[r2SCAN] Sr4Pd2Ga3 in C2/m: width of hyperbolic range = 0.00 eV, mean interband ε2 from 800 to 2500 nm = 36